Calculated properties

*SiCl$_2$I → *SiClI + *Cl on C54-TiSi$_2$(111) (Si-terminated) by rev-vdW-DF2 => d$_{TS}$(Si-Cl), breaking bond 2.80 Å, ν‡ (magnitude of the imaginary frequency, fixed slab) 64 cm-1, net Bader charge on the adsorbate in the activated complex -0.81 e, E$_{ZPE}$(TS) − E$_{ZPE}$(IS) -0.01 eV
elementary step *SiClN(C(CH$_3$)(NCH$_3$))(CH$_3$) → *SiN(C(CH$_3$)(NCH$_3$))(CH$_3$) + *Cl over NiSi$_2$(111) (Si-terminated) by rev-vdW-DF2 => d$_{TS}$(Si-Cl), breaking bond 2.57 Å, ν‡ (magnitude of the imaginary frequency, fixed slab) 152 cm-1, net Bader charge on the adsorbate in the activated complex -0.54 e, E$_{ZPE}$(TS) − E$_{ZPE}$(IS) 0.00 eV